r2SCAN gives the strontium cobalt rhodium phosphide SrCo4RhP2 (Immm, #71) a density of states within about 0.4 eV of the Fermi energy of 0.976 states/eV per atom, a Voigt–Reuss–Hill shear modulus of 83.35 GPa, an E_VRH of 210.1 GPa, an E_mix (ref. SrRh5P2 and SrCo5P2, both Immm) of -10.01 meV atom⁻¹, a Poisson's ratio ν_H in the Hill approximation of 0.260 and a polycrystalline longitudinal sound velocity of 5.912 km s⁻¹. PBEsol predicts that the barium uranium telluride BaUTe4 (C2/m, #12) has a density of states within about 0.4 eV of the Fermi energy of 1.190 states/eV per atom and a DOS spin polarization near E_F of 86.55 %. r2SCAN+SOC gives the Ti-Ir-Ga compound TiIr2Ga (P4/mmm, #123) a density of states within about 0.4 eV of the Fermi energy of 0.485 states/eV per atom. r2SCAN gives BaCaLa2Rh (P2/m) a density of states within about 0.4 eV of the Fermi energy of 0.967 states/eV per atom. r2SCAN gives a silicon-for-germanium substitution (next to 1 Ge and 4 Rh) in yttrium iridium rhodium germanide Y2IrRh3Ge4 (C222, #21) (site fraction 1/12) a density of states within about 0.4 eV of the Fermi energy of 0.434 states/eV per atom. HSE06 gives the Sr-Au-Zn-Sn compound Sr2AuZn4Sn3 (P-4m2, #115) a density of states within about 0.4 eV of the Fermi energy of 0.284 states/eV per atom. r2SCAN+D3(BJ)-ATM gives the neutral carbon interstitial in Zr-Cd compound ZrCd3 (Pm-3m, #221) (32-atom simulation cell) a density of states within about 0.4 eV of the Fermi energy of 0.605 states/eV per atom. HSE06 gives a neutral cerium vacancy in cerium nickel arsenide CeNiAs (P-6m2, #187) (24-atom simulation cell) a density of states within about 0.4 eV of the Fermi energy of 0.409 states/eV per atom, a DOS spin polarization near E_F of 12.37 %, a net spin magnetic moment per cell of 7.304 μB and a maximum local spin moment of 0.982 μB. HISS predicts that AgF6Te (Fm-3m, #225) has a density of states within about 0.4 eV of the Fermi energy of 0.170 states/eV per atom. HSE06 gives neutral antisite silicon on the manganese sublattice (next to 10 Mn and 2 Si) in manganese silicide Mn5Si (P-62m, #189) (36-atom simulation cell) a density of states within about 0.4 eV of the Fermi energy of 0.451 states/eV per atom. r2SCAN+SOC gives Ag substituting for Pd (site 1 of 2) in Sr8Pd5Au (I-4) (20% Ag) a density of states within about 0.4 eV of the Fermi energy of 0.482 states/eV per atom. mBEEF predicts that the Nb-Mn-Pt compound Nb2Mn3Pt (R-3m, #166) has a density of states within about 0.4 eV of the Fermi energy of 0.918 states/eV per atom. WC gives the neutral hydrogen interstitial in yttrium zirconium nitride YZr5N6 (C2/m, #12) (36-atom simulation cell) a density of states within about 0.4 eV of the Fermi energy of 0.300 states/eV per atom. LDA predicts that Zr substituting for Hf in Hf2Ta2AlC3 (P63/mmc) (25% Zr) has a density of states within about 0.4 eV of the Fermi energy of 0.250 states/eV per atom. v2-sregTM gives a lanthanum-for-strontium substitution in strontium titanium tantalum oxide Sr2TiTaO6 (Fm-3m, #225) (site fraction 1/8) a density of states within about 0.4 eV of the Fermi energy of 0.247 states/eV per atom. v2-sregTM predicts that a ruthenium-for-iron substitution in ordered Hf0.5Zr0.5Fe2 (F-43m, #216) (site fraction 1/16) has a density of states within about 0.4 eV of the Fermi energy of 0.765 states/eV per atom, a DOS spin polarization near E_F of -10.36 %, a net spin magnetic moment per cell of 24.63 μB and a maximum local spin moment of 1.946 μB. HISS gives Ti3CN2 (P4/nmm) a density of states within about 0.4 eV of the Fermi energy of 0.248 states/eV per atom. LDA predicts that indium monoantimonide (P4/nmm, #129) has a density of states within about 0.4 eV of the Fermi energy of 0.346 states/eV per atom. r2SCAN+SOC predicts that a neutral tin self-interstitial in La-Rh-Cu-Sn compound La2Rh4CuSn3 (P-4m2, #115) (30-atom simulation cell) has a density of states within about 0.4 eV of the Fermi energy of 0.537 states/eV per atom. r2SCAN predicts that a tellurium-for-phosphorus substitution in CuIMgP (Pmm2, #25) (25% Te doping) has a density of states within about 0.4 eV of the Fermi energy of 0.334 states/eV per atom. OFR2 gives B2CSc (Pmma, #51) a density of states within about 0.4 eV of the Fermi energy of 0.259 states/eV per atom. PBEsol predicts that the strontium gold antimonide SrAu4Sb (F-43m, #216) has a density of states within about 0.4 eV of the Fermi energy of 0.338 states/eV per atom. PBEsol gives the hafnium molybdenum germanide Hf10MoGe5 (C2/m, #12) (near pair) a density of states within about 0.4 eV of the Fermi energy of 0.645 states/eV per atom. OFR2 predicts that Hf2ZrTaS8 (C2/m) has a density of states within about 0.4 eV of the Fermi energy of 0.315 states/eV per atom.